First-principles data

low-cristobalite SiO2(101) surface with 4.9 Cl per 100 Å², etch step (*O)3SiCl + HCl(g) + H2O(g) → (*O)2SiCl2 + *OH + H2O(g) (HCl breaking the Si-O back bond, with H2O as the proton's relay), 1.63 nm² surface cell by HSE06-D3(BJ)//r²SCAN+rVV10 with a CCSD(T) cluster correction (remark: not checked against measurements; a better way to the gas may need less) → desorption energy of the gas-phase product 0.37 eV